At the optB86b-vdW level, a parallel MoSe<sub>2</sub> bilayer at 50% of the in-plane displacement from AbA BcB to AbA CaC (biaxially strained by +2%, stacking written from the bottom layer up, anion sites capitalized) (remark: not checked against measurements; sensitive to the choice of valence shells) shows a relative energy with respect to AbA BcB stacking of 18.47 meV per unit cell and a d<sub>int</sub> (distance between the layers' facing atomic planes) of 3.254 angstrom.

At the optB86b-vdW level, AA-stacked bilayer MoS<sub>2</sub> (parallel, AbA AbA) (biaxially strained by +1%, stacking written from the bottom layer up, anion sites capitalized) (remark: not checked against measurements; sensitive to the choice of valence shells) shows a relative energy with respect to AbA BcB stacking of 71.68 meV per unit cell and a d<sub>int</sub> (distance between the layers' facing atomic planes) of 3.639 angstrom.